Calculations on MoNbS2Se2 (P3m1, no. 156) ((0001) biaxial strain, ε = -0.8%) with PBE+D3(BJ) yield a strain along the (0001) plane normal of 0.259 %.